First-principles data

uncoated AlN(10-10) substrate, ordered monolayer of the carboxylic acid C13H26O2 (R-COOH → RCOO* + H*, R = dodecyl, H* on a surface anion), 3.24 molecules/nm², 1 per cell
functional: optB88-vdW on rev-vdW-DF2 geometries
remark: this kind of calculation missed its lab check; such changes were mostly too negative
work function shift ΔΦ on coating (vacuum-level step, excluding band bending): -1.50 eV

B<sub>2</sub>H<sub>6</sub> on chlorinated monoclinic HfO<sub>2</sub>(-111) with 2.3 singly coordinated (terminal) and 6.9 bridging Cl per nm², adsorbed without dissociation, 0.76/nm²
functional: rev-vdW-DF2//r²SCAN+rVV10
remark: not checked against measurements
energy of adsorption, negative when adsorption is favorable: -0.23 eV